H2* → 2 H* on O-precovered Rh(111) (11.9 O/nm²), 1.01 nm² cell by rev-vdW-DF2 => TS bond distance of the cleaving H–H bond 1.26 Å, transition-state imaginary-mode wavenumber with immobile slab atoms, sign dropped 751 1/cm, net adsorbate charge at the transition state from Bader analysis 0.04 e, ΔE_ZPE‡ for the forward reaction -0.07 eV